Simulation summary

compound & symmetry & case & method & remark & overall reaction energy per atom removed [eV] \\
\hline
CoO (bulk) & Fm-3m & etch reaction CoO(s) + 2 CF3COOH(g) → Co(CF3COO)2(g) + H2O(g) & r²SCAN+rVV10 & - & 1.14 \\
fluorinated ($\bar{1}$11)-oriented slab of monoclinic HfO$_2$ with 18.3 × 10¹⁴ fluorine atoms per cm² & - & reaction Hf* + 4 F* + 3 SiCl4(g) → Hf vacancy + HfFCl3(g) + 3 SiFCl3(g) at a top Hf atom (originally bonded to 6 F; already out on the surface, 6.3 Å from its lattice site), for a reconstructed variant of the surface, lateral cell area 1.31 nm² & r²SCAN+rVV10 & this method missed its lab check on which materials etch; the surface has many rebuilt forms, and lower ones may exist; the surface is metastable, as it has a lower form & 1.53 \\
GaF3(01-12) at its fivefold site & - & reaction Ga* + 3 F* + 3 H(Me2amd)(g) → Ga vacancy + Ga(Me2amd)3(g) + 3 HF(g) (Me2amd = N,N'-dimethylacetamidinate) at a top Ga atom (originally bonded to 5 F), 2.01 nm² cell & RPBE//r²SCAN+rVV10 & r2SCAN+rVV10 missed its lab check on which materials etch & 3.10 \\
fluorine-terminated bixbyite-type Y$_2$O$_3$(111) with a F surface density of 3.1 nm⁻² & - & reaction Y* + 3 F* + 2 HCOOH(g) → Y vacancy + YF(HCOO)2(g) + 2 HF(g) at a top Y atom (originally bonded to 3 O and 3 F), lateral cell area of 1.94 nm² & ωB97M-V//r²SCAN+rVV10 & r2SCAN+rVV10 missed its lab check on which materials etch & 8.38 \\
SnF$_4$ surface with (001) orientation & - & reaction Sn* + 4 F* + 3 HI(g) → Sn vacancy + SnFI3(g) + 3 HF(g) at a top Sn atom (originally bonded to 6 F), lateral cell area of 1.65 nm² & RPBE//r²SCAN+rVV10 & r2SCAN+rVV10 missed its lab check on which materials etch & -0.44 \\
YF$_3$ surface with (010) orientation & - & reaction Y* + 3 F* + 2 HI(g) → Y vacancy + YFI2(g) + 2 HF(g) at a top Y atom (originally bonded to 8 F), lateral cell area of 1.66 nm² & RPBE//r²SCAN+rVV10 & r2SCAN+rVV10 missed its lab check on which materials etch & 3.76 \\
MnCl$_2$ (bulk) & R-3m & etch reaction MnCl2(s) + H2O(g) → MnCl(OH)(g) + HCl(g) & RPBE//r²SCAN+rVV10 & only r2SCAN+rVV10 has a lab check's verdict & 1.69 \\
amorphous ZrF$_4$ & - & reaction Zr* + 4 F* + 3 Hacac(g) → Zr vacancy + ZrF(acac)3(g) + 3 HF(g) at a top Zr atom (originally bonded to 6 F), lateral cell area of 1.39 nm² & ωB97M-V//r²SCAN+rVV10 & r2SCAN+rVV10 missed its lab check on which materials etch; one site of one small amorphous model & 2.56 \\
bulk ZnF2 & P42/mnm & etch reaction ZnF2(s) + Hacnac(g) → ZnF(acnac)(g) + HF(g) (acnac = 4-iminopent-2-en-2-olate) & ωB97M-V//r²SCAN+rVV10 & only r2SCAN+rVV10 has a lab check's verdict & 2.12 \\
MgF$_2$ surface with (110) orientation & - & reaction Mg* + 2 F* + 2 Htfac(g) → Mg vacancy + Mg(tfac)2(g) + 2 HF(g) (tfac = trifluoroacetylacetonate) at a top Mg atom (originally bonded to 5 F), lateral cell area of 1.58 nm² & RPBE//r²SCAN+rVV10 & r2SCAN+rVV10 missed its lab check on which materials etch & 3.08 \\
bulk AlF3 & R-3c & etch reaction AlF3(s) + CF3COOH(g) → AlF2(CF3COO)(g) + HF(g) & RPBE//r²SCAN+rVV10 & only r2SCAN+rVV10 has a lab check's verdict & 1.74 \\
ZnCl$_2$ (bulk) & Pna21 & etch reaction ZnCl2(s) + 2 H2O(g) → Zn(OH)2(g) + 2 HCl(g) & HSE06-D3(BJ)//r²SCAN+rVV10 & only r2SCAN+rVV10 has a lab check's verdict & 3.67 \\
(111)-oriented β-PbF$_2$ surface & - & reaction Pb* + 2 F* + 2 Ga(NMe2)3(g) → Pb vacancy + Pb(NMe2)2(g) + 2 GaF(NMe2)2(g) at a top Pb atom (originally bonded to 7 F), lateral cell area of 1.35 nm² & rev-vdW-DF2//r²SCAN+rVV10 & r2SCAN+rVV10 missed its lab check on which materials etch; may include a rearrangement of the surface; the vacancy's form may be peculiar to r2SCAN+rVV10 & 3.58 \\
CuCl (bulk) & F-43m & etch reaction CuCl(s) + PMe3(g) → CuCl(PMe3)(g) & r²SCAN+rVV10 & - & -0.01 \\
amorphous HfF4 & - & reaction Hf* + 4 F* + 4 SiH4(g) → Hf vacancy + HfH4(g) + 4 SiH3F(g) at a top Hf atom (originally bonded to 6 F), 1.39 nm² cell & ωB97M-V//r²SCAN+rVV10 & r2SCAN+rVV10 missed its lab check on which materials etch; one site of one small amorphous model & 7.65 \\